An O atom (bonded to C, and to Al of the surface) of intact adsorbed COS on bare NiAl(110) (coverage 1.08 per nm²) was studied in RPBE ΔSCF on r2SCAN+rVV10 geometries (remark: not checked against measurements; at best metastable, as a reacted form is lower), where its O 1s CLS vs. C-bonded O in gas-phase COS (WF of the adsorbate-free surface added) equals -4.88 eV. Within rev-vdW-DF2, Zn(C2H5)F/Rh(111) (remark: some starts fell apart, so it may be short-lived) is found to have a shortest Zn–Rh bond length between adsorbate and surface of 2.67 Å, a shortest F–Rh bond length between adsorbate and surface of 2.13 Å, a Zn-C bond length of the adsorbed species of 1.98 Å, a r_max(C–H), adsorbate-internal bonds of 1.11 Å, an adsorbate C–C bond length of 1.52 Å and a Zn-F bond length of the adsorbed species of 1.96 Å. Within LDA, anatase TiO2 co-doped with 1 Er and 1 Ta on Ti sites per 8 formula units (lowest-energy configuration found, zero stress) (remark: the same calculation in r2SCAN+rVV10 missed its lab check; these methods wrongly put other TiO2 phases below rutile) is found to have an energy relative to rutile of -33.3 meV per formula unit. gaseous C6H6N (SMILES [NH]c1ccccc1) was studied in ωB97M-V//ωB97X-D3(BJ) (remark: not checked against measurements), where its adiabatic IE equals 7.96 eV. Within transition-state theory on r2SCAN+rVV10, tetrakis(dimethylamido)hafnium adsorbed on a full inhibitor layer of benzotriazole (bound by benzotriazole → C6H4N3* + ½ H2; 4.7 per nm²), less one molecule per cell, on bare Cu(111) (1.48 nm² cell, gas at 10 Pa) (remark: not checked against measurements; with estimated vibrations) is found to have a log10 θeq of the intact molecule at 250 °C, neglecting reactions of -9.8. Within r2SCAN+rVV10, Ta single atom on pristine 1T-phase PtSe2 monolayer, free-standing (at the top of the penetration barrier) is found to have a distance from the sheet's mid-plane of 0.02 Å, a QB(Ta) of 1.81 e, an atomic moment of tantalum by Hirshfeld analysis of 0.27 μ_B, a total spin moment of the cell of 1 μ_B, a minimum Ta–Se distance of 2.42 Å and a minimum Ta–Pt distance of 2.46 Å. The reaction N-H* + HfCp(NMe2)3 → N-Hf(C5H5)(NMe2)2* + HNMe2 (HfCp(NMe2)3 = (cyclopentadienyl)tris(dimethylamido)hafnium) at a full inhibitor layer of CF3COOH (bound by CF3COOH + NH2* → C2O2F3* + NH3; 3.4 per nm²), less one molecule per cell, on NH2/NH-terminated amorphous Si3N4 (4.3 NH2/nm², 4.3 NH/nm²) (supercell area of 1.16 nm²) was studied in rev-vdW-DF2//r2SCAN+rVV10 (remark: not checked against measurements; an unconfirmed saddle; its edge-sharing tetrahedra may be unusually reactive; one patch of a glass that a learned potential made; the slab has a lower form), where its TS energy relative to separated reactants equals 0.73 eV, its Ea from the adsorbed state equals 1.62 eV and its shift of the transition-state energy by the inhibitor, inhibited less uninhibited surface, each at its best site equals 1.04 eV. Within ωB97M-V without VV10//ωB97X-D3(BJ), gaseous GeMe2 (name: dimethylgermanium) (remark: a structure keeps a stray imaginary mode) is found to have a net dipole moment of 0.68 D. Within r2SCAN, Ti at the coincidence interface of Mo(110) with O-terminated α-quartz SiO2(0001) (substituting on the most compressed Mo site, one solute atom per 1.19 nm², matched at 17:6 surface cells, rotated by 4.7°, SiO2 strained by -0.9% and -4.3%) (remark: not checked against measurements; an idealized interface, with no sites tried inside the SiO2; the partner has distorted) is found to have an energy change on moving the solute from a substitutional site in bulk Mo to the segregation site of -0.88 eV. Within harmonic transition-state theory on RPBE//rev-vdW-DF2, the reaction BHBr* → BBr* + H* on Mo(321) (remark: the barrier may be too low, as DFT didn't follow the whole path) is found to have a lg(k_fwd/s⁻¹) at 200 °C of 10.6, a lg(k_fwd/s⁻¹) at 300 °C of 11.0, a lg(k_fwd/s⁻¹) at 400 °C of 11.3 and a common logarithm of the rate constant of the back reaction in s⁻¹ per site, at 300 °C and unit coverages of 3.5. An In atom (bonded to 6 O; 2.96 Å from the defect) at interstitial H (charge -1; as a hydroxyl; nearest metals Zn at 2.6 Å, In at 2.6 Å, Zn at 3.0 Å, In at 3.0 Å and In at 3.2 Å) in amorphous In-Ga-Zn-O (In:Ga:Zn = 5:1:3) was studied in HSE06 on r2SCAN geometries (remark: such values missed their lab check, which had only other elements; a learned potential made the glass; it may ionize in a larger cell; metals trap two of the electrons, and in HSE06 such forms are almost never as stable as charge +1; includes a lasting rearrangement of the glass), where its nuclear quadrupole interaction constant C_Q(¹¹⁵In) equals 280 MHz. Within PBEsol (partly with r2SCAN force constants) + T-matrix and Boltzmann transport, the point defect N_{Sb} in cubic AlSb (charge state 0, 1×10²⁰ defects per cm³) (remark: the same calculation in r2SCAN missed its lab check) is found to have a thermal conductivity (lattice part, 200 K) of 30.3 W/mK, a thermal conductivity (lattice part, 400 K) of 16.8 W/mK and a thermal conductivity (lattice part, 600 K) of 11.6 W/mK. gaseous Si(CH2tBu)F3⁻ (doublet, anion of: trifluoro(neopentyl)silane) was studied in ωB97X-D3(BJ) (remark: the ion is at best metastable), where its zero-point vibrational energy (ZPVE) equals 4.290 eV. Trichloro(cyclopentadienyl)hafnium adsorbed on a full inhibitor layer of bis(dimethylamino)dimethylsilane (bound by SiMe2(NMe2)2 + H* → SiC4H12N* + C2H7N; 2.1 per nm²), less one molecule per cell, on amorphous SiO2 with 4.1 OH/nm² (lateral cell area 1.45 nm², under 10 Pa of gas) was studied in transition-state theory on optB88-vdW//r2SCAN+rVV10 (remark: not checked against measurements; one patch of a glass that a learned potential made; the reference layer relaxed to a lower form; the slab has a lower form; with estimated vibrations), where its log10 θeq of the intact molecule at 250 °C, neglecting reactions equals -5.7. An In atom (neighbours O at 2.14, 2.16, 2.17, 2.18, 2.22 and 2.28 Å; nearest metal Zn at 3.12 Å; 5.46 Å from the defect) at an O vacancy holding one H (charge 0; as H on metal; the missing O was bonded to 1 In and 3 Zn; nearest metals Zn at 2.0 Å, Zn at 2.2 Å, Zn at 2.3 Å, In at 2.4 Å and Zn at 2.7 Å) in amorphous ternary oxide containing indium and zinc in a mole ratio of 1 to 2 was studied in HSE06 on r2SCAN geometries (remark: not checked against measurements; a learned potential made the glass; it may ionize in a larger cell; this method's Ga and In couplings were 30 to 70% too small in two measured radicals; the isotropic part lacks core polarization; this form is never the stable one in HSE06), where its Fermi contact term for ¹¹⁵In equals 26.2 MHz, its ¹¹⁵In A-tensor principal value (smallest by absolute value) equals 25.4 MHz, its A_mid(¹¹⁵In) (hyperfine principal value of intermediate magnitude) equals 25.7 MHz and its ¹¹⁵In A-tensor principal value (largest by absolute value) equals 27.5 MHz. Within ωB97M-V/C-PCM//B3LYP-D4, the aqueous cleavage of the Si-N bond of SiF3-NHSiH3 (a cluster model of silicon nitride) by F⁻ (1 further explicit water, etchant at 1 mol/L, associative path) (remark: this method missed its lab check; the change with temperature is unreliable; another path, with a much lower barrier, may be taken instead; with so few waters the separated reactants lie too high, so the etchant seems too reactive; ωB97M-V's Si-N barriers are far below those from measured etch rates) is found to have a base-10 logarithm of the per-bond Eyring rate in s⁻¹ at 80 °C and an etchant concentration of 1 mol L⁻¹ of 2.5. the N2H4 adsorbate on the Ru(0001) slab with a pre-existing adlayer of 1.9 Cp rings/nm² (A = 1.59 nm²) was studied in RPBE//rev-vdW-DF2 (remark: the same calculation in rev-vdW-DF2 missed its lab check on clean surfaces), where its adsorbate binding energy (negative = attractive) equals -0.11 eV. Within r2SCAN, the fcc Cu(111) / bcc Mo(110) junction (most stable of 3 small samples, stacked bottom to top, 10:8 surface unit cells, max. strain 0.9%, 6° twist between close-packed directions, the two interfacial planes randomly intermixed (~25% of atoms exchanged)) (remark: this method missed its lab check; the mixing is imposed, and needn't be stable) is found to have a Mo-on-Cu work of adhesion (unmixing energy included) of 3.02 J/m². The Ag impurity on the (111) surface of Ni (No. 225) (Ag dopant occupying a step-edge Ni lattice site, one dopant per 7.3 Å step length, non-reconstructed (332) vicinal slab, 11.3 Å terraces, close-packed B-step with a triangular microfacet) was studied in PBEsol, where its z − z(unrelaxed step edge) equals 0.24 Å, its in-plane offset Δx from the unrelaxed step edge in the step-down direction equals 0.16 Å and its minimum Ag-Ni distance equals 2.55 Å. ZnO (P63mc) with Y on 2.78% of the Zn sites (1.2×10²¹ cm⁻³) (periodic array of neutral dopants, at the undoped r2SCAN lattice, no spin-orbit coupling) was studied in TASK on r2SCAN geometries (remark: not checked against measurements), where its rigid-band Fermi level above the CBM of the pristine host at the same electron density equals 1.139 eV and its rigid-band density of states at the Fermi level of the undoped host at the same electron concentration equals 2e+21 per eV per cm³. an N vacancy in a stack of amorphous Al2O3 sandwiched between TiN(001) electrodes (4.2 angstrom beneath interface no. 1 within the electrode, bonding partners 6 Ti, 8.6×10¹³ per square centimetre) was studied in r2SCAN (remark: one site in one model; not checked against measurements), where its defect formation energy at the electrode Fermi level, referenced to N2 molecules equals 2.93 eV. Within PBEsol, randomly distributed substitutional Si on W sites in WC (No. 187) (W-site fraction 12%, overall site fraction 5.9/100) (remark: some light atoms bonded to each other) is found to have a ρ of 14.4 g cm⁻³ and a volumetric strain with respect to the ideal crystal with an equal number of sites (error bar of at least 0.5 percentage points) of -0.7 %. Within r2SCAN+rVV10, an isolated Ta atom on suspended single-layer h-BN with a V_B defect whose 3 nearest-neighbour atoms are replaced by O (at the relaxed adatom position) (remark: this method missed its lab check) is found to have a distance from the sheet's mid-plane of 1.57 Å. Within HSE06 ΔSCF on r2SCAN+rVV10 geometries, an O atom (bonded to H and C; donating an H bond to F) of intact adsorbed acetylacetone (enol) on a-Al2O3 (7.2 F/nm²) (θ = 0.90 nm⁻²) (remark: not checked against measurements; one small patch, and a learned potential made the glass; the surface is metastable, as it has a lower form) is found to have a core-level O 1s binding-energy shift (relative to O bonded to H and C in gaseous Hacac) of 1.16 eV.